{"compound": "Si(100)(2×1)-H, one H atop each dimer atom", "system": "etch step (*Ge)2(*GeH)SiF + HF(g) → (*Ge)(*GeH)SiF2 + *GeH (HF breaking the Si-Ge back bond; Ge in place of three of the site's Si neighbours), 1.18 nm^2 surface supercell", "method": "ωB97M-V//r2SCAN+rVV10", "remark": "r2SCAN+rVV10 missed its lab check on barriers", "reaction barrier with respect to the adsorbed reactant [eV]": 1.68, "transition-state energy relative to the separated reactants [eV]": 1.32, "reverse barrier [eV]": 2.05}
{"compound": "amorphous Si3N4 with 4.3 NH2 and 4.3 NH per nm²", "system": "reaction [CHO2]* + Ru(EtCp)2 → EtCp* + [CHO2]Ru(EtCp) (Ru(EtCp)2 = bis(ethylcyclopentadienyl)ruthenium) at a full inhibitor layer of HCOOH (bound by HCOOH + NH2* → CHO2* + NH3; 4.3 per nm²), less one molecule per cell,, 1.16 nm² cell", "method": "ωB97M-V//r2SCAN+rVV10", "remark": "not checked against measurements; a higher saddle may lie on the way; crowded by its periodic images; from a constrained structure, not a true saddle; its edge-sharing tetrahedra may be unusually reactive; one patch of a glass that a learned potential made; the slab has a lower form", "energy barrier with respect to the adsorbed state [eV]": 4.46}
{"compound": "hydroxylated monoclinic ZrO₂(1̄11) facet bearing 4.5 bridging OH groups per square nanometer", "system": "reaction BuSH → SBu* + H* (by S-H scission; BuSH = butanethiol), simulation cell cross-section 1.33 nm²", "method": "rev-vdW-DF2//r2SCAN+rVV10", "remark": "r2SCAN+rVV10 missed its lab check on barriers; includes a rearrangement of the surface", "energy barrier with respect to the adsorbed state [eV]": 0.19}
{"compound": "amorphous HfO₂ with 6.7 OH per 100 Å² of surface", "system": "reaction Hf(NEtMe)4 → HfC12H32N4(H)* (in which the surface's O-H bond parts, with what it took from the surface in brackets; Hf(NEtMe)4 = tetrakis(ethylmethylamido)hafnium) at a full inhibitor layer of (dimethylamino)trimethylsilane (bound by SiMe3(NMe2) + H* → SiC3H9* + C2H7N; 2.5 per nm²), less one molecule per cell,, simulation cell cross-section 1.19 nm²", "method": "optB88-vdW//r2SCAN+rVV10", "remark": "not checked against measurements; crowded by its periodic images; one patch of a glass that a learned potential made", "energy barrier with respect to the adsorbed state [eV]": 0.79}
{"compound": "amorphous Al₂O₃ with 7.2 OH per 100 Å² of surface", "system": "reaction O-H* + Ru(EtCp)(NC4H4) → O-Ru(NC4H4)* + EtCpH (Ru(EtCp)(NC4H4) = (ethylcyclopentadienyl)(pyrrolyl)ruthenium), simulation cell cross-section 1.11 nm²", "method": "r2SCAN+rVV10", "remark": "this method missed its lab check on barriers; a lower path may exist; one patch of a glass that a learned potential made; the slab has a lower form", "energy barrier with respect to the adsorbed state [eV]": 2.65, "transition-state energy relative to the separated reactants [eV]": 0.68}
{"compound": "methylated a-SiO₂ slab modeling SiOCH, bearing 2.8 Si-CH₃ groups and 1.4 OH groups per nm²", "system": "reaction O-H* + SiMe3(NMe2) → O-SiMe3* + HNMe2 (SiMe3(NMe2) = (dimethylamino)trimethylsilane), simulation cell cross-section 1.45 nm²", "method": "rev-vdW-DF2//r2SCAN+rVV10", "remark": "r2SCAN+rVV10 missed its lab check on barriers; one patch of a glass that a learned potential made; the slab may have a lower form", "energy barrier with respect to the adsorbed state [eV]": 0.52, "transition-state energy relative to the separated reactants [eV]": -0.27}
{"compound": "otherwise clean Si(001)-2×1, with its top layer of Ge", "system": "reaction SiHCl2* → SiCl2* + H* (decomposition of an adsorbed fragment; the group's H moves to a surface Ge atom that is two bonds from its site, and its Si atom bonds to a surface Ge atom that is three or more bonds from its site) at the two atoms of one dimer (Ge-SiHCl2 and Ge-H), 2.36 nm² cell", "method": "HSE06-D3(BJ)//r2SCAN+rVV10", "remark": "r2SCAN+rVV10 missed its lab check on barriers; a bare dimer is flat rather than buckled in some state; a lower path may exist; a spin crossing wasn't calculated; its electronic state is in doubt", "activation energy [eV]": 1.68, "reverse barrier from an intermediate [eV]": 0.49}
{"compound": "Cu₂O(100) with 5.6×10¹⁴ cm⁻² bridging OH (copper native oxide model)", "system": "reaction Mo(MeCp)(CO)2(NO) → Mo(CO)2(NO)* + MeCp* (Mo(MeCp)(CO)2(NO) = dicarbonyl(methylcyclopentadienyl)(nitrosyl)molybdenum), simulation cell cross-section 1.43 nm²", "method": "optB88-vdW//r2SCAN+rVV10", "remark": "r2SCAN+rVV10 missed its lab check on barriers", "energy barrier with respect to the adsorbed state [eV]": 1.85, "transition-state energy relative to the separated reactants [eV]": 0.91}
{"compound": "adsorbate-free InP(001) in the 2×4 mixed-dimer structure", "system": "reaction Ga(C2H5)3(g) → Ga(C2H5)2* + C2H5* (dissociative adsorption; Ga(C2H5)2 goes to the P atom and C2H5 to the In atom) at the two atoms of one dimer (bare In and bare P), periodic surface cell, 2.77 nm²", "method": "ωB97M-V//r2SCAN+rVV10", "remark": "r2SCAN+rVV10 missed its lab check on barriers; a lower path may exist", "activation energy with respect to the adsorbed reactant [eV]": 0.56, "transition-state energy relative to the separated reactants [eV]": -0.57, "reverse barrier [eV]": 0.86}
{"compound": "bare tetragonal SrTiO3(001), SrO-ended", "system": "etch step CH3F(g) → CH3 (on 1 O) + F (on 2 Sr) (CH3F breaking its C-F bond), 1.21 nm² cell", "method": "ωB97M-V//r2SCAN+rVV10", "remark": "not checked against measurements", "reaction barrier with respect to the adsorbed reactant [eV]": 2.18, "transition-state energy relative to the separated reactants [eV]": 1.74, "reverse barrier [eV]": 3.42}
{"compound": "otherwise adsorbate-free GaN(101̄0) surface", "system": "reaction Ga(CH3)2* + H* → GaCH3* + CH4(g) (elimination from an adsorbed fragment; the group's CH3 leaves with the other site's H) at two bonded surface atoms (Ga-H and N-Ga(CH3)2), periodic surface cell, 1.32 nm²", "method": "ωB97M-V//r2SCAN+rVV10", "remark": "not checked against measurements", "activation energy [eV]": 2.67, "reverse reaction barrier relative to the adsorbed product state [eV]": 1.97}
{"compound": "Mo(110) clean surface", "system": "reaction OMe* → O* + CH3* (ligand's decomposition on a metal; following MeOH → OMe* + H), periodic surface cell, 1.12 nm²", "method": "RPBE//r2SCAN+rVV10", "remark": "a structure isn't fully relaxed", "activation energy [eV]": 1.17, "reverse barrier [eV]": 2.48}
{"compound": "4H-SiC(0001), with one H on each top Si atom", "system": "etch step (*C)3SiH + Br(g) → (*C)3Si• + HBr(g) (Br• taking H), 0.98 nm² cell", "method": "HSE06-D3(BJ)//r2SCAN+rVV10", "remark": "this method missed its lab check on barriers; no saddle was found; on the hexagonally stacked one of this polytype's two terraces; semilocal DFT tends to lower or remove radicals' barriers", "reaction barrier measured from the adsorbed initial state [eV]": 0.61}
{"compound": "anatase TiO₂(001) with a terminal hydroxyl coverage of 4.7 OH/nm²", "system": "reaction O-H* + O-TiCl3* → (O)2TiCl2* + HCl (later ligand exchange; following O-H* + TiCl4 → O-TiCl3* + HCl; the grafted Ti is bonded to one O and one OH of the surface), periodic surface cell, 1.28 nm²", "method": "rev-vdW-DF2//r2SCAN+rVV10", "remark": "r2SCAN+rVV10 missed its lab check on barriers", "activation energy [eV]": 0.38, "reverse reaction barrier relative to the adsorbed product state [eV]": 0.34, "effective energy barrier including the desorption step (largest climb from any state to any later state) [eV]": 0.38}
{"compound": "otherwise clean 2×1-reconstructed Si(001) with one P atom at the closest like top site that shares no bond with the site", "system": "reaction BH2* → BH* + H* (decomposition of an adsorbed fragment; the group's H moves to a surface Si atom that is three or more bonds from its site, and its B atom bonds to a surface Si atom that is two bonds from its site) at the two atoms of one dimer (Si-BH2 and Si-H), periodic surface cell, 2.36 nm²", "method": "rev-vdW-DF2//r2SCAN+rVV10", "remark": "r2SCAN+rVV10 missed its lab check on barriers; a bare dimer is flat rather than buckled in some state; its electronic state is in doubt; the surface rearranged as it relaxed", "activation energy [eV]": 1.78, "reverse barrier [eV]": 2.01}